Computed values

[DFT (PBEsol)] ordered Mg0.75Zn1.25Ge [P-43m]: bulk modulus = 63 GPa